{"formula": "Tl2CaF4", "sg": "I4/mmm", "xc": "r²SCAN", "formation energy per atom [eV atom⁻¹]": -2.83}
{"formula": "LaMoO4F", "sg": "C2/m", "xc": "r²SCAN", "mean Bader basin volume V_Bader of La [Å3]": 18.1, "mean Bader basin volume V_Bader of Mo [Å3]": 11.4, "mean Bader basin volume V_Bader of O [Å3]": 18.1, "mean Bader basin volume V_Bader of F [Å3]": 17.7}
{"formula": "Mg6IrAg2", "sg": "P-3m1", "xc": "r²SCAN", "mean Bader basin volume V_Bader of Mg [Å3]": 7.9, "mean Bader basin volume V_Bader of Ir [Å3]": 36.3, "mean Bader basin volume V_Bader of Ag [Å3]": 40.3}
{"formula": "Ca(HSeO3)2·H2O", "sg": "P-1", "xc": "r²SCAN", "NN H–O separation [angstrom]": 0.98, "NN Se–O separation [angstrom]": 1.67, "NN Ca–O separation [angstrom]": 2.39}